DFT results

Within DFT-r2SCAN, a neutral arsenic vacancy in CaZn2As2 (P-3m1) (under arsenic-rich conditions) is found to have an unrelaxed formation energy E_f of 3.71 eV and a total moment difference (final − initial) of 1 μB.

Within r2SCAN with HSE06 band edges, Ti vacancy in Zr5Ti7O24 (Pc) (site 2a at 0.35 0.08 0.75) is found to have an E(4+/3+) - E_VBM of 0.58 eV, an E_CBM - E(4+/3+) of 4.26 eV, an E(1+/0) - E_VBM of 1.53 eV, an E_CBM - E(1+/0) of 3.31 eV, an E(0/4-) - E_VBM of 1.84 eV and an E_CBM - E(0/4-) of 2.99 eV.

Within r2SCAN with HSE06 band edges, europium replacing strontium in Ba2SrWO6 (R-3) (optimal growth conditions for forming the defect) (remark: Its formation energy is below zero at every Fermi level, so either the crystal takes up this defect in bulk, or a competing phase that would limit it isn't listed) is found to have a formation energy at the VBM for charge state +3 of -5.74 eV, a formation energy at the VBM for charge state +2 of -4.70 eV, a formation energy at the VBM for charge state +1 of -3.38 eV and a formation energy at the VBM for charge state 0 of -0.17 eV.

Within r2SCAN+rVV10, a random solid solution of Hg0.758Pb0.242Te (F-43m) (remark: The cell didn't keep the structure that is given, since its atoms moved up to 2.1 Å from their sites, the atoms of one kind of site moved 0.51 Å together and it was strained by 8%, so its values are those of a distorted form; The semilocal gap was 0.20 eV narrower at other k-points than at the end members' valleys, so the gap is too wide by about that) is found to have an average volume per atom of 35 Å³/atom.

Within r2SCAN with HSE06 band edges, antisite nitrogen on the germanium sublattice in β-Ge3N4 is found to have an E(1+/0) - E_VBM of 0.99 eV, an E_CBM - E(1+/0) of 2.71 eV, an E(0/1-) - E_VBM of 1.90 eV, an E_CBM - E(0/1-) of 1.80 eV, an E(1-/2-) - E_VBM of 2.68 eV and an E_CBM - E(1-/2-) of 1.02 eV.

Within DFT-r2SCAN, Sr2Ir3CuGa4 (1 0 0) (P-4m2) (terminated by SrIrCuGa2 over SrIr2Ga2 and, on the other side, terminated by SrIr2Ga2 over SrIrCuGa2) is found to have an averaged surface energy E_surf of 1.12 J m-2 and a mean surface stress (fxx + fyy)/2 (tension positive) of 0.8 N/m.

Co5Ge3 (1 1 0) (Cmmm) (terminated by Co over Ge) was studied in DFT-r2SCAN, where its electron work function equals 4.5 eV.

Within DFT-r2SCAN, TbFe2Si2 (1 0 1) (I4/mmm) (terminated by a half layer of Tb over Fe) is found to have a mean in-plane tensile surface stress of -0.1 N/m.

Within DFT-HSE06, AsSe2 (C2) is found to have a calculated Eg (monolayer) of 2.53 eV.

A neutral Ni vacancy in La3Ni2O7 (Cmcm) (Ni-rich) was studied in r2SCAN+U, where its unrelaxed formation energy E_f equals 4.37 eV and its total moment difference (final − initial) equals -4 μB.

Within DFT-HSE06, Cd2ZnO3 (0 1 0) (Imm2) (terminated by Cd over O, from the bulk band edges) is found to have a VBM depth below vacuum of 6.4 eV.

Within DFT-r2SCAN, VAu5 (0 1 0) (Cmmm) (terminated by 2 Au over VAu) is found to have a sphere-integrated magnetic moment of the topmost vanadium atoms of 2.54 μB.

Within DFT-r2SCAN, ScHfN2 (10-11) (R-3m) (terminated by a half layer of Sc over N) is found to have an electron work function of 2.8 eV.

CuGaGeTe4 (0 0 1) (I-4) (terminated by Ga over 2 Te, from the bulk band edges) was studied in r2SCAN+rVV10, where its VBM depth below vacuum equals 4.8 eV.

Antisite gallium on the phosphorus sublattice in Ca3Ga2P4 (C2/c) (frac. coords [0.11, 0.33, 0.48], Wyckoff symbol 8f) was studied in r2SCAN with HSE06 band edges, where its E(1-/2-) - E_VBM equals 1.14 eV and its E_CBM - E(1-/2-) equals 0.54 eV.

Bromine replacing selenium in GeAsSe (Pnna) was studied in DFT-HSE06 (remark: further charges may be stable), where its E(1+/1-) - E_VBM equals 1.63 eV and its E_CBM - E(1+/1-) equals 0.68 eV.

The (001) surface of Ti2Ge3Si (Pmma) (ending in Ge over Ti, pattern: 2 of 2 that end so) was studied in DFT-r2SCAN, where its outward displacement of the outermost Ge atoms relative to the slab centre equals -0.07 Å.

Within r2SCAN with HSE06 band edges, nitrogen replacing oxygen in yavapaiite-type BaGe(PO4)2 (crystallographic position 8j, x/a = 0.02, y/b = 0.25, z/c = 0.32) (remark: further charges may be stable) is found to have a PL FWHM (300 K, electron capture, initial charge 0) of 0.84 eV.

A silicon vacancy in SiAs4Se8 (F-43m) was studied in r2SCAN+rVV10 with HSE06 band edges, where its E(0/4-) - E_VBM equals 0.40 eV and its E_CBM - E(0/4-) equals 0.63 eV.

The (10-11) surface of TiO (P-62m) (ending in O over Ti) was studied in DFT-r2SCAN, where its outward displacement of the outermost O atoms relative to the slab centre equals -0.11 Å.

Within r2SCAN with HSE06 band edges, barium replacing potassium in wadeite (K2ZrSi3O9) (remark: further charges may be stable) is found to have an E(1+/0) - E_VBM of 5.36 eV and an E_CBM - E(1+/0) of 1.32 eV.

Within r2SCAN+rVV10, Tb2S2IBr (Pmm2) is found to have an average volume per atom of 32 Å³/atom.

Within r2SCAN with HSE06 band edges, nitrogen replacing oxygen in SrZr4(AsO4)6 (R-3) (at (0.01, 0.18, 0.09), Wyckoff 18f, defect E_form minimized over allowed chemical potentials) is found to have a ΔHf (EF = E_VBM + Eg/2) of 3.73 eV.

CsPO2S (0 1 0) (P-1) (terminated by S over Cs, from the bulk band edges) was studied in DFT-HSE06, where its electron affinity χ equals 0.6 eV.

Within r2SCAN+rVV10, cubic antiperovskite Sr3BiN (2 1 0) (terminated by a half layer of SrBi over Sr2N, from the bulk band edges) is found to have an electron affinity χ of 2.2 eV.

Within DFT-r2SCAN, VCr2AlB4 (0 1 0) (Pmmm) (terminated by VCr2 over AlB4) is found to have an electron work function of 4.5 eV.

N on S's site in Rb2Cu2TiS4 (P42/mcm) was studied in r2SCAN with HSE06 band edges, where its unpaired-electron count n_unp at a net charge of +1 equals 0.00, its unpaired-electron count n_unp at a net charge of 0 equals 1 and its unpaired-electron count n_unp at a net charge of -1 equals 0.00.

Strontium replacing gallium in GaN was studied in DD-RSH-CAM, where its PL FWHM (300 K, electron capture, initial charge 0) equals 0.52 eV.

Within r2SCAN+rVV10 with HSE06 band edges, titanium replacing germanium in Ge4Se3S (P-1) (site multiplicity 2, Wyckoff letter i, coordinates 0.24, 0.62, 0.62) is found to have an E_ZPL (electron capture, initial charge +1) of 0.82 eV, a relaxation energy for electron capture in charge state +1 of 0.23 eV, a mean phonon energy of the q → q − 1 electron-capture transition with q = +1 of 21 meV, a lower limit of the Huang-Rhys parameter for electron capture at q = +1 of 11.0, a classical NMP barrier (e⁻ capture, initial charge state +1) of 0.39 eV and an Eem (radiative e⁻ capture, initial charge +1) of 0.60 eV.

Yttrium replacing strontium in BaSr3F8 (Pm-3m) (optimal growth conditions for forming the defect) was studied in r2SCAN with HSE06 band edges (remark: further charges may be stable), where its ΔHf (EF = E_VBM + Eg/2) equals -2.62 eV.

Within r2SCAN+rVV10 with HSE06 band edges, iron replacing samarium in NaSmSe2 (R-3m) (optimal growth conditions for forming the defect) is found to have a formation energy at the VBM for charge state +2 of 0.74 eV, a formation energy at the VBM for charge state +1 of 0.73 eV, a formation energy at the VBM for charge state 0 of 0.97 eV, a formation energy at the VBM for charge state -1 of 2.34 eV and a formation energy at the VBM for charge state -2 of 4.96 eV.

Within DFT-r2SCAN, Co3In2O8 (3 1 -1) (C2/m) (terminated by 2 O over Co) is found to have a mean in-plane tensile surface stress of 2.3 N/m.